interstitial B at the (211) twin boundary in C11b MoSi₂, 0.85 nm² per solute atom; RPBE (remark: not checked against measurements); segregation energy of the most favorable segregation site, with respect to an interstitial site in bulk MoSi₂ (negative for binding) -1.15 eV